Ge4SeS3 (No. 2), Er incorporated on the Ge sublattice, an ordered alloy, on the 2i site with 3 S neighbours at a mean 2.44 Å by r2SCAN+rVV10 -> Er–S nearest-neighbour bond length for charge +1 2.71 angstrom, Er displacement from the ideal lattice site, charge state +1 0.45 angstrom